Relaxed structures from a DFT study of CH3CH(CH3)OH adsorbed on Rh(111) precovered with 2.5 Me-amd per nm²

They can include metastable forms and reference structures, such as a clean host or a free molecule. Learned potentials proposed many of the starting structures, and made any amorphous part.

A slab (C19H44N8ORh100), relaxed in rev-vdW-DF2 with the first 50 atoms held:
172
Lattice="13.4753 0 0 -6.7377 11.67 0 0 0 25" pbc="T T F"
Rh 0 1.556 6
Rh 2.695 1.556 6
Rh 5.39 1.556 6
Rh 8.085 1.556 6
Rh 10.78 1.556 6
Rh -1.347 3.89 6
Rh 1.348 3.89 6
Rh 4.043 3.89 6
Rh 6.738 3.89 6
Rh 9.433 3.89 6
Rh -2.695 6.224 6
Rh 0 6.224 6
Rh 2.695 6.224 6
Rh 5.39 6.224 6
Rh 8.085 6.224 6
Rh -4.043 8.558 6
Rh -1.347 8.558 6
Rh 1.348 8.558 6
Rh 4.043 8.558 6
Rh 6.738 8.558 6
Rh -5.39 10.892 6
Rh -2.695 10.892 6
Rh 0 10.892 6
Rh 2.695 10.892 6
Rh 5.39 10.892 6
Rh 1.348 0.778 8.2
Rh 4.043 0.778 8.2
Rh 6.738 0.778 8.2
Rh 9.433 0.778 8.2
Rh 12.128 0.778 8.2
Rh 0 3.112 8.2
Rh 2.695 3.112 8.2
Rh 5.39 3.112 8.2
Rh 8.085 3.112 8.2
Rh 10.78 3.112 8.2
Rh -1.347 5.446 8.2
Rh 1.348 5.446 8.2
Rh 4.043 5.446 8.2
Rh 6.738 5.446 8.2
Rh 9.433 5.446 8.2
Rh -2.695 7.78 8.2
Rh 0 7.78 8.2
Rh 2.695 7.78 8.2
Rh 5.39 7.78 8.2
Rh 8.085 7.78 8.2
Rh -4.043 10.114 8.2
Rh -1.347 10.114 8.2
Rh 1.348 10.114 8.2
Rh 4.043 10.114 8.2
Rh 6.738 10.114 8.2
Rh 2.697 0.001 10.341
Rh 9.435 2.333 10.347
Rh 1.346 7.002 10.346
Rh 6.739 7.003 10.346
Rh -0.004 0.009 10.379
Rh 5.395 0.016 10.373
Rh -1.331 2.321 10.376
Rh 1.351 2.334 10.371
Rh 4.057 2.326 10.368
Rh 6.741 2.332 10.375
Rh -2.688 4.673 10.354
Rh 0.018 4.659 10.378
Rh 2.691 4.657 10.377
Rh 5.401 4.663 10.372
Rh 8.069 4.661 10.378
Rh -4.043 7.017 10.381
Rh -1.347 7.015 10.378
Rh 4.04 7.014 10.374
Rh -5.375 9.33 10.377
Rh -2.691 9.338 10.371
Rh -0.013 9.332 10.375
Rh 2.694 9.334 10.376
Rh 5.38 9.331 10.379
Rh 1.358 11.66 10.372
Rh 4.03 11.662 10.376
Rh 2.71 1.543 12.499
Rh 8.109 1.554 12.504
Rh 10.776 1.567 12.519
Rh -1.373 3.897 12.522
Rh 4.031 3.906 12.503
Rh 9.44 3.885 12.517
Rh -2.701 6.189 12.52
Rh -0.002 6.214 12.516
Rh 2.684 6.227 12.507
Rh 5.387 6.231 12.505
Rh 8.084 6.221 12.516
Rh 1.331 8.541 12.506
Rh 6.747 8.556 12.51
Rh -5.378 10.895 12.508
Rh -2.696 10.913 12.504
Rh 0.001 10.893 12.501
Rh 5.414 10.899 12.509
Rh 0.003 1.56 12.643
Rh 5.394 1.567 12.644
Rh 1.34 3.886 12.648
Rh 6.73 3.893 12.648
Rh -1.348 8.55 12.638
Rh 2.705 10.885 12.645
Rh -4.029 8.555 12.656
Rh 4.045 8.566 12.653
N 0.155 1.671 14.676
N 5.468 1.716 14.684
N 1.4 3.64 14.678
N 6.591 3.76 14.68
N -3.815 8.625 14.692
N -1.484 8.596 14.679
N 3.945 8.719 14.692
N 2.761 10.73 14.683
H 4.181 0.072 14.802
H 8.157 0.661 14.791
H 7.345 5.708 14.802
H 4.754 6.795 14.812
H 0.566 8.19 14.787
H 7.591 8.393 14.84
H 12.152 0.209 14.863
H 10.066 3.167 14.882
H 2.167 5.569 14.892
H -2.828 5.693 15.069
C 0.948 2.547 15.303
C 6.11 2.696 15.331
C -2.643 8.728 15.331
C 3.407 9.761 15.338
C 2.177 4.611 15.438
C -0.238 8.578 15.438
C 8.854 0.121 15.456
C 4.881 0.625 15.453
C 12.994 0.612 15.451
H 3.238 4.307 15.544
C 7.165 4.848 15.469
C 4.551 7.65 15.479
C 8.441 8.666 15.488
H -1.39 3.725 15.67
H -6.531 11.44 15.656
H 9.571 0.864 15.845
H 0.07 9.589 15.764
H -1.093 11.573 15.802
O 10.095 3.163 15.873
H 8.133 4.559 15.912
H 5.514 7.95 15.933
H -5.243 9.677 15.889
C -2.572 5.462 16.12
H 4.306 0.988 16.323
C -2.273 3.978 16.29
H 6.476 5.183 16.267
H 3.877 7.293 16.28
H -0.295 7.915 16.32
H 8.471 7.949 16.33
H 1.521 11.384 16.294
H 12.583 0.988 16.404
H 1.748 4.791 16.441
H -1.687 6.062 16.387
C 1.365 2.293 16.737
C 6.323 2.612 16.828
H 10.057 5.763 16.761
C -2.651 9.021 16.817
C 3.538 9.848 16.845
H 2.405 2.61 16.887
H 1.297 1.227 16.982
H 7.336 2.957 17.078
H -3.418 9.772 17.05
H 6.213 1.588 17.197
H -1.686 9.408 17.158
H 4.462 9.37 17.189
H 3.55 10.892 17.178
H 2.695 9.346 17.35
H 5.608 3.25 17.374
H -2.884 8.119 17.406
H 0.74 2.846 17.456
C -2.01 3.626 17.747
H 11.697 2.557 17.861
H -1.173 4.217 18.149
H 10.569 3.846 18.35

A slab (C19H44N8ORh100), relaxed in rev-vdW-DF2 with the first 50 atoms held:
172
Lattice="13.4753 0 0 -6.7377 11.67 0 0 0 25" pbc="T T F"
Rh 0 1.556 6
Rh 2.695 1.556 6
Rh 5.39 1.556 6
Rh 8.085 1.556 6
Rh 10.78 1.556 6
Rh -1.347 3.89 6
Rh 1.348 3.89 6
Rh 4.043 3.89 6
Rh 6.738 3.89 6
Rh 9.433 3.89 6
Rh -2.695 6.224 6
Rh 0 6.224 6
Rh 2.695 6.224 6
Rh 5.39 6.224 6
Rh 8.085 6.224 6
Rh -4.043 8.558 6
Rh -1.347 8.558 6
Rh 1.348 8.558 6
Rh 4.043 8.558 6
Rh 6.738 8.558 6
Rh -5.39 10.892 6
Rh -2.695 10.892 6
Rh 0 10.892 6
Rh 2.695 10.892 6
Rh 5.39 10.892 6
Rh 1.348 0.778 8.2
Rh 4.043 0.778 8.2
Rh 6.738 0.778 8.2
Rh 9.433 0.778 8.2
Rh 12.128 0.778 8.2
Rh 0 3.112 8.2
Rh 2.695 3.112 8.2
Rh 5.39 3.112 8.2
Rh 8.085 3.112 8.2
Rh 10.78 3.112 8.2
Rh -1.347 5.446 8.2
Rh 1.348 5.446 8.2
Rh 4.043 5.446 8.2
Rh 6.738 5.446 8.2
Rh 9.433 5.446 8.2
Rh -2.695 7.78 8.2
Rh 0 7.78 8.2
Rh 2.695 7.78 8.2
Rh 5.39 7.78 8.2
Rh 8.085 7.78 8.2
Rh -4.043 10.114 8.2
Rh -1.347 10.114 8.2
Rh 1.348 10.114 8.2
Rh 4.043 10.114 8.2
Rh 6.738 10.114 8.2
Rh 2.697 0.001 10.341
Rh 9.435 2.333 10.347
Rh 1.346 7.002 10.346
Rh 6.739 7.003 10.346
Rh -0.004 0.009 10.379
Rh 5.395 0.016 10.373
Rh -1.331 2.321 10.376
Rh 1.351 2.334 10.371
Rh 4.057 2.326 10.368
Rh 6.741 2.332 10.375
Rh -2.688 4.673 10.354
Rh 0.017 4.659 10.378
Rh 2.691 4.657 10.377
Rh 5.401 4.663 10.372
Rh 8.07 4.661 10.378
Rh -4.043 7.017 10.382
Rh -1.347 7.015 10.378
Rh 4.04 7.014 10.374
Rh -5.375 9.33 10.377
Rh -2.692 9.338 10.371
Rh -0.013 9.332 10.375
Rh 2.694 9.334 10.376
Rh 5.38 9.331 10.379
Rh 1.358 11.66 10.372
Rh 4.03 11.662 10.376
Rh 2.71 1.543 12.5
Rh 8.108 1.554 12.504
Rh 10.776 1.567 12.519
Rh -1.373 3.898 12.523
Rh 4.03 3.906 12.503
Rh 9.44 3.885 12.517
Rh -2.701 6.19 12.521
Rh -0.003 6.214 12.516
Rh 2.684 6.227 12.507
Rh 5.386 6.231 12.505
Rh 8.084 6.222 12.516
Rh 1.33 8.541 12.506
Rh 6.747 8.556 12.51
Rh -5.378 10.895 12.508
Rh -2.696 10.913 12.504
Rh 0.001 10.893 12.501
Rh 5.414 10.9 12.509
Rh 0.003 1.56 12.644
Rh 5.393 1.567 12.644
Rh 1.339 3.886 12.648
Rh 6.73 3.894 12.648
Rh -1.348 8.55 12.639
Rh 2.705 10.885 12.645
Rh -4.029 8.556 12.656
Rh 4.045 8.566 12.653
N 0.149 1.675 14.677
N 5.467 1.717 14.684
N 1.395 3.644 14.678
N 6.59 3.761 14.68
N -3.816 8.628 14.692
N -1.485 8.594 14.68
N 3.944 8.719 14.693
N 2.76 10.73 14.683
H 4.18 0.072 14.801
H 8.157 0.662 14.791
H 7.345 5.709 14.802
H 4.753 6.795 14.812
H 0.565 8.189 14.787
H 7.589 8.406 14.84
H 12.146 0.212 14.858
H 10.077 3.176 14.889
H 2.166 5.572 14.888
H -2.814 5.696 15.086
C 0.936 2.555 15.305
C 6.109 2.698 15.331
C -2.644 8.729 15.332
C 3.405 9.761 15.339
C 2.169 4.617 15.439
C -0.239 8.575 15.438
C 8.853 0.121 15.455
C 4.878 0.628 15.453
C 12.979 0.621 15.453
C 7.165 4.849 15.469
C 4.55 7.65 15.479
C 8.439 8.676 15.487
H 3.229 4.31 15.554
H -1.387 3.728 15.715
H -6.546 11.452 15.674
H 9.57 0.864 15.845
H 0.069 9.586 15.767
H -1.098 11.578 15.808
O 10.094 3.165 15.88
H 8.132 4.559 15.913
H 5.513 7.95 15.932
H -5.24 9.69 15.884
C -2.577 5.465 16.141
H 4.298 0.993 16.32
C -2.282 3.981 16.317
H 6.475 5.184 16.266
H 3.876 7.293 16.281
H -0.296 7.91 16.319
H 8.466 7.962 16.331
H 1.519 11.385 16.294
H 12.556 1.005 16.397
H 1.734 4.803 16.437
H -1.699 6.066 16.425
C 1.34 2.309 16.744
C 6.32 2.615 16.828
H 10.039 5.766 16.765
C -2.653 9.024 16.817
C 3.535 9.848 16.845
H 2.381 2.621 16.901
H 1.263 1.246 16.998
H -3.408 9.789 17.045
H 7.333 2.958 17.08
H 6.207 1.591 17.198
H -1.684 9.395 17.163
H 4.458 9.369 17.19
H 3.548 10.892 17.179
H 2.691 9.345 17.349
H 5.605 3.255 17.373
H -2.906 8.128 17.405
H 0.713 2.873 17.453
C -2.046 3.629 17.779
H 11.66 2.56 17.898
H -1.218 4.221 18.197
H 10.522 3.848 18.365

A slab (C19H44N8ORh100), relaxed in rev-vdW-DF2 with the first 50 atoms held:
172
Lattice="13.4753 0 0 -6.7377 11.67 0 0 0 25" pbc="T T F"
Rh 0 1.556 6
Rh 2.695 1.556 6
Rh 5.39 1.556 6
Rh 8.085 1.556 6
Rh 10.78 1.556 6
Rh -1.347 3.89 6
Rh 1.348 3.89 6
Rh 4.043 3.89 6
Rh 6.738 3.89 6
Rh 9.433 3.89 6
Rh -2.695 6.224 6
Rh 0 6.224 6
Rh 2.695 6.224 6
Rh 5.39 6.224 6
Rh 8.085 6.224 6
Rh -4.043 8.558 6
Rh -1.347 8.558 6
Rh 1.348 8.558 6
Rh 4.043 8.558 6
Rh 6.738 8.558 6
Rh -5.39 10.892 6
Rh -2.695 10.892 6
Rh 0 10.892 6
Rh 2.695 10.892 6
Rh 5.39 10.892 6
Rh 1.348 0.778 8.2
Rh 4.043 0.778 8.2
Rh 6.738 0.778 8.2
Rh 9.433 0.778 8.2
Rh 12.128 0.778 8.2
Rh 0 3.112 8.2
Rh 2.695 3.112 8.2
Rh 5.39 3.112 8.2
Rh 8.085 3.112 8.2
Rh 10.78 3.112 8.2
Rh -1.347 5.446 8.2
Rh 1.348 5.446 8.2
Rh 4.043 5.446 8.2
Rh 6.738 5.446 8.2
Rh 9.433 5.446 8.2
Rh -2.695 7.78 8.2
Rh 0 7.78 8.2
Rh 2.695 7.78 8.2
Rh 5.39 7.78 8.2
Rh 8.085 7.78 8.2
Rh -4.043 10.114 8.2
Rh -1.347 10.114 8.2
Rh 1.348 10.114 8.2
Rh 4.043 10.114 8.2
Rh 6.738 10.114 8.2
Rh 5.387 0.001 10.345
Rh 8.083 4.666 10.344
Rh 1.345 6.997 10.345
Rh 4.045 6.999 10.347
Rh 8.083 0.012 10.378
Rh 10.789 0.01 10.374
Rh 1.344 2.35 10.375
Rh 4.045 2.349 10.382
Rh 6.756 2.324 10.378
Rh 9.436 2.333 10.376
Rh 12.113 2.327 10.37
Rh -2.693 4.678 10.373
Rh 0.01 4.66 10.37
Rh 2.698 4.667 10.374
Rh 5.378 4.658 10.381
Rh -4.027 6.995 10.368
Rh -1.348 6.995 10.375
Rh 6.741 7.015 10.374
Rh -5.381 9.331 10.374
Rh -2.685 9.325 10.371
Rh -0.017 9.324 10.385
Rh 2.695 9.344 10.352
Rh 5.409 9.327 10.376
Rh -6.722 11.661 10.37
Rh -4.056 11.668 10.377
Rh 2.702 1.538 12.511
Rh 5.394 1.547 12.512
Rh -0.003 1.563 12.501
Rh -1.344 3.889 12.499
Rh 6.744 3.896 12.511
Rh 9.424 3.906 12.509
Rh 0.021 6.232 12.501
Rh 5.387 6.232 12.513
Rh 8.081 6.21 12.505
Rh 2.7 6.258 12.512
Rh -4.044 8.56 12.498
Rh 1.355 8.552 12.524
Rh 4.034 8.553 12.526
Rh -2.687 10.902 12.507
Rh -0.006 10.886 12.515
Rh 2.691 10.855 12.512
Rh 5.371 10.885 12.505
Rh 10.775 1.54 12.634
Rh 1.36 3.897 12.634
Rh -2.701 6.221 12.642
Rh 6.74 8.567 12.644
Rh -5.394 10.894 12.639
Rh 8.101 1.541 12.663
Rh 4.036 3.895 12.657
Rh -1.356 8.548 12.657
H -0.726 1.447 14.715
N 8.326 1.466 14.697
N 10.657 1.464 14.674
N 1.504 3.996 14.67
N 3.833 3.958 14.704
N -2.638 6.322 14.683
N -1.593 8.409 14.688
N 6.98 8.658 14.676
N -5.45 10.74 14.68
H 1.859 1.076 14.84
H 6.239 1.375 14.848
H 5.92 3.874 14.818
H -0.584 3.956 14.759
H 9.633 4.61 14.78
H 2.043 9.864 14.777
H -1.071 10.424 14.808
H 5.727 7.002 14.874
H 2.082 7.286 15.216
H 3.982 8.912 15.244
C 9.499 1.412 15.34
C 2.661 4.018 15.342
C -2.066 7.341 15.337
C 7.646 9.626 15.315
C 1.884 0.157 15.45
C 11.904 1.24 15.396
C 0.27 4.197 15.417
C 6.572 7.467 15.41
C 7.122 1.289 15.502
C 5.058 3.994 15.495
C 10.238 5.24 15.457
H 7.382 6.712 15.451
C -1.139 9.552 15.478
H 12.005 0.189 15.725
H 0.152 5.253 15.729
O 2.243 9.93 15.748
H -3.792 11.632 15.697
H -2.483 4.579 15.925
H -0.135 9.394 15.911
H 7.101 0.293 15.978
H 5.186 4.962 16.016
C 3.224 8.931 16.059
H 5.098 3.18 16.238
H 9.561 5.618 16.246
C 2.586 7.551 16.163
H 12.019 1.911 16.265
H 7.035 2.057 16.289
H 0.2 3.546 16.306
H -1.852 9.808 16.282
H 1.326 0.36 16.383
H 3.352 6.785 16.363
H 6.234 7.696 16.435
C 9.473 1.294 16.847
C -1.948 7.287 16.847
C 7.994 9.448 16.779
C 2.61 4.075 16.855
H 1.843 7.533 16.98
H 8.211 8.395 16.998
H -4.597 10.037 17.047
H 8.944 0.375 17.133
H 1.89 4.831 17.194
H -1.907 6.253 17.205
H -1.038 7.801 17.182
H 4.425 10.306 17.239
H 10.473 1.257 17.285
H 8.937 2.149 17.288
H 2.283 3.102 17.258
H 3.579 4.314 17.298
H -2.806 7.778 17.336
C 3.886 9.355 17.362
H 7.166 9.762 17.437
H 4.596 8.59 17.709
H 3.121 9.489 18.144

A slab (C19H44N8ORh100), relaxed in rev-vdW-DF2 with the first 50 atoms held:
172
Lattice="13.4753 0 0 -6.7377 11.67 0 0 0 25" pbc="T T F"
Rh 0 1.556 6
Rh 2.695 1.556 6
Rh 5.39 1.556 6
Rh 8.085 1.556 6
Rh 10.78 1.556 6
Rh -1.347 3.89 6
Rh 1.348 3.89 6
Rh 4.043 3.89 6
Rh 6.738 3.89 6
Rh 9.433 3.89 6
Rh -2.695 6.224 6
Rh 0 6.224 6
Rh 2.695 6.224 6
Rh 5.39 6.224 6
Rh 8.085 6.224 6
Rh -4.043 8.558 6
Rh -1.347 8.558 6
Rh 1.348 8.558 6
Rh 4.043 8.558 6
Rh 6.738 8.558 6
Rh -5.39 10.892 6
Rh -2.695 10.892 6
Rh 0 10.892 6
Rh 2.695 10.892 6
Rh 5.39 10.892 6
Rh 1.348 0.778 8.2
Rh 4.043 0.778 8.2
Rh 6.738 0.778 8.2
Rh 9.433 0.778 8.2
Rh 12.128 0.778 8.2
Rh 0 3.112 8.2
Rh 2.695 3.112 8.2
Rh 5.39 3.112 8.2
Rh 8.085 3.112 8.2
Rh 10.78 3.112 8.2
Rh -1.347 5.446 8.2
Rh 1.348 5.446 8.2
Rh 4.043 5.446 8.2
Rh 6.738 5.446 8.2
Rh 9.433 5.446 8.2
Rh -2.695 7.78 8.2
Rh 0 7.78 8.2
Rh 2.695 7.78 8.2
Rh 5.39 7.78 8.2
Rh 8.085 7.78 8.2
Rh -4.043 10.114 8.2
Rh -1.347 10.114 8.2
Rh 1.348 10.114 8.2
Rh 4.043 10.114 8.2
Rh 6.738 10.114 8.2
Rh 2.701 0 10.345
Rh 1.346 7.004 10.341
Rh 6.739 6.997 10.342
Rh 5.391 0.016 10.374
Rh -1.322 2.315 10.394
Rh 1.353 2.335 10.369
Rh 4.037 2.313 10.415
Rh 6.736 2.327 10.376
Rh 9.437 2.33 10.352
Rh -2.689 4.67 10.351
Rh 0.008 4.666 10.364
Rh 2.699 4.662 10.37
Rh 5.397 4.653 10.373
Rh 8.069 4.656 10.376
Rh -4.043 7.012 10.379
Rh -1.35 7.018 10.374
Rh 4.042 7.015 10.368
Rh -5.372 9.326 10.366
Rh -2.691 9.338 10.376
Rh -0.013 9.334 10.372
Rh 2.695 9.335 10.376
Rh 5.381 9.33 10.381
Rh 1.358 11.659 10.371
Rh 4.03 11.661 10.379
Rh 6.731 11.668 10.356
Rh 8.114 1.554 12.504
Rh 10.796 1.56 12.532
Rh -1.365 3.892 12.527
Rh 4.033 3.921 12.515
Rh 9.444 3.885 12.514
Rh -2.699 6.185 12.52
Rh -0.011 6.229 12.503
Rh 2.697 6.244 12.498
Rh 5.39 6.229 12.504
Rh 8.087 6.217 12.514
Rh 1.331 8.544 12.502
Rh 6.746 8.547 12.503
Rh -5.388 10.85 12.47
Rh -2.694 10.911 12.503
Rh 0.002 10.893 12.495
Rh 5.41 10.912 12.513
Rh 0.023 1.594 12.637
Rh 2.667 1.554 12.606
Rh 5.391 1.567 12.648
Rh 1.344 3.946 12.608
Rh 6.734 3.892 12.646
Rh -1.353 8.551 12.647
Rh 4.053 8.571 12.648
Rh 2.708 10.885 12.646
Rh -4.025 8.541 12.659
N 1.327 1.514 14.414
H -5.925 11.135 14.513
N 1.433 3.821 14.638
N 5.551 1.673 14.685
N 6.606 3.751 14.68
N -3.821 8.583 14.703
N -1.488 8.6 14.696
H 0.605 8.69 14.749
N 3.965 8.714 14.688
N 2.759 10.71 14.681
H 8.13 0.616 14.799
H 9.982 3.068 14.781
H 7.272 5.726 14.802
H 4.784 6.795 14.812
H 7.568 8.626 14.819
H -2.374 11.63 14.806
H 1.213 5.873 14.915
C 1.214 0.262 15.176
C 1.566 2.632 15.181
H -2.801 5.658 15.235
C 6.181 2.664 15.33
H -1.434 3.575 15.255
C 3.425 9.755 15.334
C 5.064 0.528 15.443
C 1.643 5.012 15.449
C -2.651 8.606 15.354
C 8.836 0.084 15.46
C 7.167 4.849 15.463
C 4.595 7.658 15.473
C 8.431 8.513 15.496
C -0.241 8.609 15.454
H 2.721 5.213 15.592
H -4.557 11.581 15.571
H -0.858 11.505 15.721
H 9.542 0.838 15.849
O 10.09 3.074 15.769
H 8.169 4.599 15.855
H 5.568 7.967 15.898
H 0.483 0.362 16
H 8.327 7.538 16.008
H -0.099 7.678 16.034
C -2.163 3.761 16.074
H -0.17 9.471 16.142
C -2.4 5.262 16.185
H 6.504 5.138 16.3
H 3.943 7.311 16.296
H -5.106 9.314 16.256
H 1.514 11.329 16.297
H 4.526 0.829 16.359
H 1.155 4.928 16.436
H -1.459 5.794 16.402
C 2.028 2.506 16.613
H 2.419 1.508 16.829
C 6.446 2.566 16.818
H 2.825 3.237 16.811
C 3.575 9.858 16.838
C -2.672 8.67 16.867
H 7.456 2.937 17.039
H -3.122 5.474 16.992
H 6.379 1.534 17.176
H 12.088 2.1 17.236
H 4.499 9.376 17.177
H -2.982 9.676 17.201
H 3.603 10.907 17.155
H 1.208 2.705 17.32
H -3.394 7.954 17.281
H -1.696 8.454 17.308
C -1.643 3.162 17.372
H 5.73 3.175 17.397
H 2.733 9.372 17.36
H -0.755 3.703 17.731
H 11.055 3.232 18.151
